| Formula | Space group | Case | Theory | Remark | Result |
|---|---|---|---|---|---|
| Al2 Ni1 Y1 | #65 | (1 0 0) face, 4.2 Å thin film | DFT-PBEsol | - | density of states within about 0.2 eV of the Fermi level 1.001 states/eV per atom |
| Al3 Pt2 Rh1 | #123 | - | r²SCAN+SOC | - | density of states within about 0.2 eV of the Fermi level 0.362 states/eV per atom |
| As1 Bi1 La1 Ni2 | #129 | (1 0 0) face, 8.8 Å thin film | DFT (LDA) | doubtful: the cells may differ in a second way, such as a distortion that only some of them made, so their differences needn't come from the stated change | density of states within about 0.2 eV of the Fermi level 0.710 states/eV per atom |
| ZrAg2In | P4mm | (110) surface, 4.5 Å film | DFT (LDA) | - | density of states within about 0.2 eV of the Fermi level 0.954 states/eV per atom |
| ditungsten carbide (W2C) | - | film with its surfaces parallel to the (11-20) planes, about 10 Å thick, with molybdenum in place of the outermost tungsten | DFT-r2SCAN | - | density of states within about 0.2 eV of the Fermi level 0.595 states/eV per atom |
| Ru2 Sn1 U2 | #127 | (1 0 0) face, 11.2 Å thin film | DFT-HSE06 | - | density of states within about 0.2 eV of the Fermi level 0.529 states/eV per atom |
| Cu1 La1 Zr1 | #63 | (0 0 1) face, 7.4 Å thin film | r²SCAN+D3(BJ) | - | density of states within about 0.2 eV of the Fermi level 1.331 states/eV per atom |
| C1 Hf2 Sb1 | #166 | - | DFT-HSE06 | - | density of states within about 0.2 eV of the Fermi level 0.397 states/eV per atom; mean Fermi velocity 6.358 10⁵ m/s |
| N1 Zr3 | #167 | (10-10) face, 8.1 Å thin film | r²SCAN+D3(BJ)-ATM | - | density of states within about 0.2 eV of the Fermi level 0.784 states/eV per atom |
| Mo3 V1 | #225 | - | DFT-HSE06 | - | density of states within about 0.2 eV of the Fermi level 0.426 states/eV per atom; mean Fermi velocity 8.043 10⁵ m/s |
| vanadium(III) chloride (VCl3) | #148 | - | vdW-DF2 | - | density of states within about 0.2 eV of the Fermi level 0.951 states/eV per atom; spin polarisation near the Fermi level 100 %; largest spin moment on one atom 1.880 μB |
| Sc3Rh | Pnma | (010) surface, 12.6 Å film | DFT-r2SCAN | - | density of states within about 0.2 eV of the Fermi level 1.191 states/eV per atom |
| L12 USn3 | - | (1 1 1) face, 7.9 Å thin film | DFT-r2SCAN | not the ground state; doubtful | density of states within about 0.2 eV of the Fermi level 0.557 states/eV per atom |
| Au3 Ti1 Zn2 | #123 | (1 1 0) face, 6.5 Å thin film | DFT-HSE06 | - | density of states within about 0.2 eV of the Fermi level 0.293 states/eV per atom; spin polarisation near the Fermi level -4.22 %; largest spin moment on one atom 1.464 μB |
| Co2 Cu1 Sc4 | #166 | - | optB86b-vdW | - | density of states within about 0.2 eV of the Fermi level 0.737 states/eV per atom |
| Cu1 Ge1 P2 | #122 | (1 1 0) face, 3.7 Å thin film | DFT-PBEsol | - | density of states within about 0.2 eV of the Fermi level 0.633 states/eV per atom |
| As1 In5 Sb4 | #166 | (11-20) face, 8.4 Å thin film | DFT-PBEsol | - | density of states within about 0.2 eV of the Fermi level 0.599 states/eV per atom |
| Ir2 Rh1 Sc4 | #166 | (0001) face, 7.3 Å thin film | r²SCAN+D3(BJ)-ATM+SOC | - | density of states within about 0.2 eV of the Fermi level 0.625 states/eV per atom |
| Sr3Mg2Au3Sn | Amm2 | - | r²SCAN+D3(BJ)+SOC | doubtful | density of states within about 0.2 eV of the Fermi level 0.546 states/eV per atom |
| Al5 Nb1 Ru6 | #71 | (0 0 1) face, 6.4 Å thin film | DFT-HSE06 | - | density of states within about 0.2 eV of the Fermi level 0.418 states/eV per atom |
| Ag1 Al2 Ti1 | #119 | (1 0 0) face, 3.9 Å thin film | DFT-PBEsol | - | density of states within about 0.2 eV of the Fermi level 1.315 states/eV per atom |
| Cu1 Ti1 Zr1 | - | film with its surfaces parallel to the (110) planes, about 9 Å thick, with gold in place of the outermost copper | DFT-HSE06 | - | density of states within about 0.2 eV of the Fermi level 0.493 states/eV per atom; spin polarisation near the Fermi level 12.32 %; largest spin moment on one atom 1.186 μB |
| Cr1 Na3 O4 | #121 | - | GAM | - | density of states within about 0.2 eV of the Fermi level 0.547 states/eV per atom; spin polarisation near the Fermi level 100 %; largest spin moment on one atom 1.033 μB |
| Au1 Ba1 Sn1 | #187 | (11-20) face, 9.8 Å thin film | WC | - | density of states within about 0.2 eV of the Fermi level 0.574 states/eV per atom |